DFT results

B3LYP-D4/C-PCM gives intermediate IM2 in the V-O bond-breaking reaction of HF₂⁻(aq) with the V₂O₅ model cluster VO(OH)₂-OVO(OH)₂ (3 further explicit waters, etchant at 1 mol/L, a path on which the metal first binds the new group; at this point: with the bond whole and a new group other than water on the metal) a V–O distance to the leaving group of 1.729 Å.